P63/mmc MoSe2(0001) on I41/a BaAu2O4(110) by r²SCAN+rVV10 with HSE06 band edges → valence offset (film less substrate) -0.119 eV, conduction offset (film less substrate) -1.72 eV
Mg2ZnAs2 (space group P3m1) by r²SCAN → shear modulus 30 GPa, Young's modulus 78 GPa
wurtzite ZnSe (space group P63mc) by r²SCAN → density 5.27 g/cm³, energy above competing phases -523 meV/atom, cohesive energy 2.85 eV/atom; vs experiment: density = 5.26 g/cm³ (wurtzite, 300 K); ZnSe (zincblende, F-43m): cohesive energy = 2.7 eV per atom
HfN deposited on Ge (111) by r²SCAN → interface energy 1.69 J/m²
hexagonal PdTe (0001)/t-ZrO2 (101) interface by r²SCAN+rVV10 with HSE06 band edges (remark: this method failed a lab check: a barrier's change between two metals on one substrate) → electron barrier 2.10 eV, hole barrier 3.59 eV
SnSe on PtSSe by HSE06 with r²SCAN's spin-orbit shift → calculated lower sheet's gap 2.11 eV, calculated upper sheet's gap 1.51 eV
F-43m CdS(110) on F-43m InAs(110) by r²SCAN+rVV10 with HSE06 band edges → valence offset (film less substrate) -1.31 eV, conduction offset (film less substrate) 0.505 eV
monoclinic HfSe3 (10-1)/rhombohedral RbTmO2 (10-14) interface by r²SCAN+rVV10 → work of separation 0.519 J/m², shortest distance across 1.94 Å, interface dipole 2.05 eV
LaSi (space group Cmcm) by r²SCAN (remark: the magnetic order is undecided) → net moment 0.1 μB/atom
NiSi2 deposited on InP (110) by r²SCAN → interface energy 0.930 J/m²
orthorhombic Ag2SO4 (011)/cubic CoCr2O4 (110) heterointerface by r²SCAN+rVV10 with HSE06 band edges → valence offset (film less substrate) -0.906 eV, conduction offset (film less substrate) -1.60 eV
Pm-3n V3Sn(111) on Fm-3m Cs2ZrCl6(111) by r²SCAN+rVV10 (remark: this method failed a lab check: work of separation) → work of separation 0.870 J/m²
CaHI (space group P4/nmm) by r²SCAN+rVV10 → work of adhesion to Ag(001) by r2SCAN+rVV10 0.40 J/m², energy of the interface with Ag(001) by r2SCAN+rVV10 1.01 J/m², wetting ratio with Ag(001) by r2SCAN+rVV10 0.15
P-3m1 PtTe2(0001) on P63/mmc MoTe2(0001) by r²SCAN+rVV10 with HSE06 band edges (remark: this method failed a lab check: a barrier's change between two metals on one substrate) → electron barrier 0.449 eV, hole barrier 0.759 eV
Hf0.8Zr0.2O1.22N0.52 deposited on 4H-SiC by r²SCAN with hybrid band edges (remark: a learned potential made the glass; this method failed a lab check: barrier for electrons) → electron barrier 0.0100 eV
tetragonal InGaSb2 (100) [zincblende (110)]/tetragonal ZnSiAs2 (110) heterointerface by r²SCAN+rVV10 with HSE06 band edges → valence offset (film less substrate) 0.193 eV, conduction offset (film less substrate) -1.39 eV
cubic AcH2 (110)/rhombohedral RbTbSe2 (10-14) interface, coincidence cell 2 by r²SCAN+rVV10 (remark: this method failed a lab check: work of separation) → work of separation 0.814 J/m²
MgNi2O3 (space group Immm) by r²SCAN+rVV10 → work of adhesion to Mg(0001) by r2SCAN+rVV10 1.67 J/m², energy of the interface with Mg(0001) by r2SCAN+rVV10 0.41 J/m², wetting ratio with Mg(0001) by r2SCAN+rVV10 1.181
P-3m1 Hf2N2S(0001) on P-3m1 CaZn2P2(0001) by r²SCAN+rVV10 with HSE06 band edges → valence offset (film less substrate) -0.934 eV, conduction offset (film less substrate) -0.681 eV
γ-Sr2GeSe4 (010)/monoclinic As2Te3 (001) heterointerface by r²SCAN+rVV10 with HSE06 band edges → valence offset (film less substrate) -0.771 eV, conduction offset (film less substrate) 1.20 eV
vertical W0.25Mo0.75S2/MoSi2N4 heterostructure of monolayers by r²SCAN+rVV10 with HSE06 band edges (remark: this method failed a lab check: barrier for holes) → hole barrier from the lower sheet into the upper 0.179 eV
Cmcm CaPtO3(110) on F-43m NbFeSb(110) by r²SCAN+rVV10 → work of separation 3.50 J/m², shortest distance across 1.83 Å, interface dipole 1.66 eV
AgCa in contact with HfO2 by r²SCAN (remark: a learned potential made the glass) → work function of the parted electrode 2.79 eV, unrelaxed work of separation 2.68 J/m²
Fm-3m ThO2(110) on P-4m2 Si3Ge(112) [diamond structure (110)] by r²SCAN+rVV10 with HSE06 band edges → valence offset (film less substrate) -4.33 eV, conduction offset (film less substrate) 0.876 eV
Fm-3m TiC(100) on P63mc CdS(10-10) by r²SCAN+rVV10 (remark: this method failed a lab check: work of separation) → work of separation 0.720 J/m²
Pnna GeAsSe(001) on I222 Ag2BaSnS4(001) by r²SCAN+rVV10 with HSE06 band edges → valence offset (film less substrate) -1.05 eV, conduction offset (film less substrate) -0.0934 eV
TiN (001) in contact with Ta2O5 (111) by r²SCAN+rVV10 with HSE06 band edges → electron barrier 0.773 eV
Fm-3m Na2S(111) on Fd-3m Si(100), fit 2 by r²SCAN+rVV10 → work of separation 0.757 J/m², shortest distance across 2.25 Å, interface dipole -3.09 eV
C2/m Ni3Sn4(001) on F-43m AlAs(100) by r²SCAN+rVV10 with HSE06 band edges (remark: this method failed a lab check: a barrier's change between two metals on one substrate) → electron barrier 1.09 eV, hole barrier 0.892 eV
monoclinic Cu2SiS3 (010)/cuprite Cu2O (110) interface by r²SCAN+rVV10 → work of separation 0.807 J/m², shortest distance across 2.18 Å, interface dipole 0.222 eV
Lu on GaAs(110) by r²SCAN with HSE06 band edges (remark: this method failed a lab check: a barrier's change between two contacts on one III–V crystal; this method failed a lab check: a barrier's change between two nitrides or other such compounds on Si or Ge) → electron barrier 0.514 eV, hole barrier 0.712 eV
cubic Sc3InN (100)/orthorhombic SrCaSn (100) interface by r²SCAN+rVV10 → shortest distance across 2.58 Å, interface dipole 1.66 eV